{"formula": "Ge", "sg": "Fd-3m", "case": "ordered Ga-for-Ge substitution (1 per 16 Ge sites), R3m Ge15Ga simulation cell, zero net charge", "xc": "RPBE", "average lattice constant a (per host unit cell) [Å]": 5.814}
{"formula": "InP", "sg": "F-43m", "case": "ordered Y-for-In substitution (1 per 8 In sites), F-43m In7YP8 simulation cell, zero net charge", "xc": "PBEsol", "average lattice constant a (per host unit cell) [Å]": 5.931}